Compound; Space group; Method; Volume magnetization μ0M [T]; Electron spin polarisation at εF [%]; measured
Pd12Au3Zn; P4/mmm; r2SCAN; 0.056; -16; -
Mn-Ga compound Mn6Ga5; C2/m, monoclinic; r2SCAN; 0.44; -12; Mn1.2Ga (alloy, L10, P4/mmm): saturation magnetisation = 0.78 T (polycrystal, melt-spun and annealed ribbon)
radium chromium nitride RaCrN3; P2_1/m, monoclinic; r2SCAN; 0.15; 100; -
Mn-Ta-Al compound Mn2TaAl; P4/mmm, tetragonal; r2SCAN; 0.83; 43; -